Computed values

| formula | system | method | remark | Ga 2p chemical shift in binding energy, referenced to the average of all Ga sites in the defect-free film [eV] |
|---|---|---|---|---|
| InGaZnO4 in the amorphous phase | Ga atom (with a share of the trapped electrons; neighbours O at 1.85, 1.86 and 1.93 Å; nearest metal Zn at 2.50 Å; 2.21 Å from the defect) at interstitial H (charge -1; as a hydroxyl; nearest metals Ga at 2.2 Å, Zn at 2.3 Å, Ga at 2.7 Å, Ga at 2.7 Å and In at 3.0 Å) | r2SCAN ΔSCF | not checked against measurements; a learned potential made the glass; metals trap two of the electrons, and in HSE06 such forms are almost never as stable as charge +1; without the cell's charged background, about 0.2 eV higher per unit of positive charge | -0.35 |